{"compound": "Ta3MoSe6", "space_group": "R3", "method": "PET-OMAD-S (machine-learned potential)", "softest optical mode frequency at q = 0 (negative if unstable) [cm-1]": 88.79}